DFT results

1. amorphous In-Ga-Zn oxide (In:Ga:Zn = 3:2:1), Ga atom (bonded to 4 O at 1.80 to 1.89 Å), defect-free, quenched sample 6: HSE06 on r2SCAN geometries (remark: such values missed their lab check; a learned potential made the glass) NQCC C_Q for Ga-71 21.7 MHz
2. In-Ga-O in the amorphous phase (In:Ga at. ratio 2:1), Ga atom (with a share of the trapped electrons; neighbours O at 1.89, 1.91, 2.08 and 2.08 Å; nearest metal In at 2.66 Å; 1.85 Å from the defect) at an O vacancy (charge 0; the missing O was bonded to 1 In and 2 Ga; nearest metals In at 1.8 Å, Ga at 1.8 Å, Ga at 2.7 Å, Ga at 3.0 Å and In at 3.6 Å): DFT-r2SCAN (remark: such values missed their lab check; a learned potential made the glass; the structure isn't a minimum in HSE06; it may ionize in a larger cell) NQCC C_Q for Ga-71 29.7 MHz, η (EFG) 0.42
3. In-Ga-O in the amorphous phase (In:Ga at. ratio 1:5), Ga atom (neighbours O at 1.80, 1.80, 1.82 and 1.90 Å; nearest metal Ga at 2.82 Å; 3.75 Å from the defect) at an O vacancy (charge +2; the missing O was bonded to 4 Ga; nearest metals Ga at 2.2 Å, Ga at 2.3 Å, Ga at 3.1 Å, Ga at 3.1 Å and Ga at 3.1 Å): LAK on r2SCAN geometries (remark: such values missed their lab check; a learned potential made the glass; includes a lasting rearrangement of the glass) NQCC C_Q for Ga-71 26.1 MHz, η (EFG) 0.69
4. In-Ga-O in the amorphous phase (In:Ga at. ratio 1:2), Ga atom (bonded to 5 O at 1.87 to 2.12 Å) (the higher in coupling of 2 such), pristine, quenched model 3: HSE06 on r2SCAN geometries (remark: such values missed their lab check; a learned potential made the glass) NQCC C_Q for Ga-71 -13.0 MHz
5. a-InGaZnO (In:Ga:Zn = 1:4:1), Ga atom (bonded to 5 O; 3.92 Å from the defect) at an O vacancy holding one H (charge +1; as H on metal; the missing O was bonded to 2 Ga; nearest metals Ga at 1.8 Å, Ga at 2.4 Å, Zn at 2.7 Å, Ga at 2.9 Å and Zn at 3.0 Å): HSE06 on r2SCAN geometries (remark: such values missed their lab check; a learned potential made the glass; the sign means little, as η is near 1) NQCC C_Q for Ga-71 20.8 MHz
6. a-InGaZnO (In:Ga:Zn = 3:1:1), Ga atom (bonded to 4 O; 3.54 Å from the defect) at an O vacancy holding one H (charge -1; as H on metal; the missing O was bonded to 2 In and 2 Zn; nearest metals Zn at 1.7 Å, Zn at 1.9 Å, In at 2.4 Å, Zn at 2.5 Å and Ga at 3.2 Å): HSE06 on r2SCAN geometries (remark: such values missed their lab check; a learned potential made the glass; it may ionize in a larger cell; metals trap two of the electrons, and in HSE06 such forms are almost never as stable as charge +1; includes a lasting rearrangement of the glass) NQCC C_Q for Ga-71 -23.4 MHz
7. a-InGaZnO (In:Ga:Zn = 10:1:1), Ga atom (bonded to 4 O; 3.66 Å from the defect) at an O vacancy holding two H (charge 0; as two H on metals; the missing O was bonded to 3 In and 1 Ga; nearest metals Ga at 1.8 Å, In at 2.3 Å, In at 2.4 Å, In at 2.5 Å and In at 3.6 Å): HSE06 on r2SCAN geometries (remark: such values missed their lab check; a learned potential made the glass; includes a lasting rearrangement of the glass) NQCC C_Q for Ga-71 13.2 MHz
8. a-InGaZnO (In:Ga:Zn = 2:1:1), Ga atom (bonded to 4 O; 2.71 Å from the defect) at an O vacancy (charge +2; the missing O was bonded to 2 Ga and 1 Zn; nearest metals Ga at 1.8 Å, Zn at 1.9 Å, Ga at 2.7 Å, Ga at 2.7 Å and Ga at 3.4 Å): LAK on r2SCAN geometries (remark: such values missed their lab check; a learned potential made the glass) NQCC C_Q for Ga-71 21.0 MHz
9. Ga-Zn-O in the amorphous phase (Ga:Zn at. ratio 5:1), Ga atom (bonded to 5 O at 1.87 to 2.12 Å), pristine, quenched model 5: DFT-r2SCAN (remark: such values missed their lab check; a learned potential made the glass) NQCC C_Q for Ga-71 -14.2 MHz, η (EFG) 0.84
10. Ga-Zn-O in the amorphous phase (Ga:Zn at. ratio 1:5), Ga atom (bonded to 4 O; 2.86 Å from the defect) at an O vacancy holding one H (charge +1; as H on metal; the missing O was bonded to 2 Ga and 1 Zn; nearest metals Ga at 1.7 Å, Zn at 2.0 Å, Ga at 2.9 Å, Zn at 3.1 Å and Ga at 3.4 Å): HSE06 on r2SCAN geometries (remark: such values missed their lab check; a learned potential made the glass) NQCC C_Q for Ga-71 -19.1 MHz
11. a-Ga2O3, Ga atom (bonded to 4 O; 3.40 Å from the defect) at an O vacancy holding one H (charge -1; as H on metal; the missing O was bonded to 3 Ga; nearest metals Ga at 2.0 Å, Ga at 2.0 Å, Ga at 2.6 Å, Ga at 2.7 Å and Ga at 3.0 Å): LAK on r2SCAN geometries (remark: such values missed their lab check; a learned potential made the glass; metals trap two of the electrons) NQCC C_Q for Ga-71 11.9 MHz
12. a-InGaZnO (In:Ga:Zn = 2:3:1), Ga atom (bonded to 4 O at 1.82 to 1.97 Å), pristine, quenched model 6: HSE06 on r2SCAN geometries (remark: such values missed their lab check; a learned potential made the glass) NQCC C_Q for Ga-71 27.7 MHz
13. a-InGaZnO (In:Ga:Zn = 1:2:1), Ga atom (bonded to 4 O at 1.79 to 1.92 Å), pristine, quenched model 5: HSE06 on r2SCAN geometries (remark: such values missed their lab check; a learned potential made the glass) NQCC C_Q for Ga-71 -21.1 MHz
14. Ga-Zn-O in the amorphous phase (Ga:Zn at. ratio 2:1), Ga atom (bonded to 4 O at 1.82 to 1.93 Å), pristine, quenched model 4: DFT-r2SCAN (remark: such values missed their lab check; a learned potential made the glass) NQCC C_Q for Ga-71 -23.1 MHz, η (EFG) 0.62
15. Ga-Zn-O in the amorphous phase (Ga:Zn at. ratio 1:1), Ga atom (bonded to 4 O at 1.83 to 1.90 Å), pristine, quenched model 3: HSE06 on r2SCAN geometries (remark: such values missed their lab check; a learned potential made the glass) NQCC C_Q for Ga-71 21.7 MHz
16. a-InGaZnO4 at a low density of 4.75 g/cm³, Ga atom (bonded to 4 O; 3.23 Å from the defect) at an O vacancy holding one H (charge -1; as H on metal; the missing O was bonded to 2 In, 1 Ga and 1 Zn; nearest metals In at 1.7 Å, Ga at 2.0 Å, In at 2.4 Å, Zn at 2.7 Å and Zn at 3.4 Å): DFT-r2SCAN (remark: such values missed their lab check; a learned potential made the glass; it may ionize in a larger cell; metals trap two of the electrons, and in HSE06 such forms are almost never as stable as charge +1) NQCC C_Q for Ga-71 -19.3 MHz, η (EFG) 0.55
17. a-InGaZnO (In:Ga:Zn = 2:1:3), Ga atom (bonded to 4 O; 3.58 Å from the defect) at an O vacancy (charge 0; the missing O was bonded to 1 Ga and 3 Zn; nearest metals Ga at 1.6 Å, Zn at 1.7 Å, Zn at 1.9 Å, Zn at 2.4 Å and Zn at 3.4 Å): DFT-r2SCAN (remark: such values missed their lab check; a learned potential made the glass) NQCC C_Q for Ga-71 5.2 MHz, η (EFG) 0.08
18. Ga-Zn-O in the amorphous phase (Ga:Zn at. ratio 1:2), Ga atom (neighbours O at 1.87, 1.89 and 1.91 Å; H at 1.52 Å; nearest metal Zn at 2.87 Å; 1.52 Å from the defect) at interstitial H (charge -1; as H on metal; nearest metals Ga at 1.5 Å, Ga at 2.6 Å, Zn at 2.9 Å, Zn at 3.0 Å and Ga at 3.1 Å): LAK on r2SCAN geometries (remark: such values missed their lab check; a learned potential made the glass; usually not the lowest form at this charge; includes a lasting rearrangement of the glass) NQCC C_Q for Ga-71 -30.6 MHz, η (EFG) 0.66
19. In-Ga-O in the amorphous phase (In:Ga at. ratio 3:1), Ga atom (bonded to 4 O; 3.53 Å from the defect) at an O vacancy (charge 0; the missing O was bonded to 2 In and 1 Ga; nearest metals In at 1.6 Å, Ga at 1.6 Å, In at 2.3 Å, In at 3.2 Å and Ga at 3.5 Å): HSE06 on r2SCAN geometries (remark: such values missed their lab check; a learned potential made the glass; the sign means little, as η is near 1) NQCC C_Q for Ga-71 10.8 MHz
20. a-InGaZnO (In:Ga:Zn = 1:3:6), Ga atom (bonded to 4 O; 3.25 Å from the defect) at an O vacancy holding one H (charge +1; as H on metal; the missing O was bonded to 1 Ga and 3 Zn; nearest metals Ga at 1.8 Å, Zn at 2.0 Å, Zn at 2.3 Å, Zn at 2.8 Å and Ga at 3.4 Å): HSE06 on r2SCAN geometries (remark: such values missed their lab check; a learned potential made the glass) NQCC C_Q for Ga-71 18.8 MHz
21. amorphous In-Ga-Zn oxide (In:Ga:Zn = 1:3:2), Ga atom (bonded to 4 O; 3.22 Å from the defect) at interstitial H (charge +1; as a hydroxyl; nearest metals Zn at 2.3 Å, In at 2.6 Å, Ga at 2.8 Å, Zn at 2.9 Å and Ga at 2.9 Å): LAK on r2SCAN geometries (remark: such values missed their lab check; a learned potential made the glass; includes a lasting rearrangement of the glass) NQCC C_Q for Ga-71 21.3 MHz